Computed values

crystal, space group, system, theory, remark, surface energy per unit area [J/m^2], experiment
Ta3ScN4(01-11), #164, -, r²SCAN, -, 1.92, -
Ca2Cu2Ga, Immm, (100) surface, r²SCAN, -, 0.75, -
Ru6WTi7(07-72), #148, -, r²SCAN, -, 2.99, -
chalcopyrite LiGaTe2, I-42d, (110) surface, r²SCAN, -, 0.33, -
OI-TiO2(001), #61, -, r²SCAN, -, 1.18, "TiO2 (brookite, Pbca): mean surface energy = 1 J/m² (calorimetry)"
Rh2Ba3O9(10-10), #194, -, r²SCAN, -, 0.44, -
Fe2La3Sb6(10-1), #11, -, r²SCAN, -, 0.76, -
SnZn7Mg6Te7Se7(12-38), #146, -, r²SCAN, -, 0.35, -
ZnSe2O5, Pbcn, (001) surface, r2SCAN+rVV10, -, 0.42, -
Sc5MgCu4, P4/m, (210) surface, r²SCAN, -, 1.45, -
VSbO4(011), #15, -, r2SCAN+rVV10, -, 0.23, -
Rh2Ni3(015), #71, -, r²SCAN, -, 2.03, -
SrCu2SiS4, I-42m, (001) surface, r2SCAN+rVV10, may be polar, 1.06, -
BeCu2GeSe4(111), #121, -, r²SCAN, -, 0.44, -
AgCsTe(210), #51, -, r2SCAN+rVV10, -, 0.27, -
MoY7Si8O28(-311), #1, -, r²SCAN, may be polar, 1.22, -
Hf6N(0001), #148, -, r²SCAN, -, 2.17, -
MnFeSi2, P21, (10-2) surface, r²SCAN, -, 1.91, -
Ni16Nb6Ge3As4(10-11), #166, NM calculation, r²SCAN, -, 1.71, -
TiMnSi2, Pbam, (100) surface, r²SCAN, -, 2.01, -
WLa2O6(132), #68, -, r²SCAN, -, 0.80, -
ilmenite-type NiMnO3, R-3, (0001) surface, r²SCAN, -, 1.03, -
LaPd2Pb, Pmma, (001) surface, r²SCAN, -, 0.50, -
A15 Nb3Ge(321), -, -, r2SCAN+rVV10, -, 2.37, -